Calculated properties

[r2SCAN] Zn4ZrY3 [P4/mmm, No. 123], (100)-oriented surface, top layer 4 Zn, then Y3Zr: work function = 4.16 eV
[r2SCAN] PtBaP [P213, No. 198], (110)-oriented surface, top layer Ba, then PtBaP: work function = 1.85 eV